Calculated properties

Crystal & Case & Theory & Remark & Average effective coordination number (ECN) of lanthanum atoms & Mean La–ligand bond length [Å] & Average q_Bader(La) [e] & Shortest La–La distance [Å] & Shortest La–vacancy distance d(La–V_O) [Å] & Mean Δ(bond vector) far from dopants [Å] \\
\hline
freestanding (-111)-oriented monoclinic Hf0.5Zr0.5O2 (P21/c) thin film with a thickness of 6 cation layers & Hf and Zr in alternate planes, 2×1 cell, bare, doped with 2 La for Hf and 1 O vacancy per 88 Å² cell, dopants in the second cation layer & r2SCAN+rVV10 & not checked against measurements & 6.7 & 2.392 & 2.13 & 3.64 & 1.74 & 0.03 \\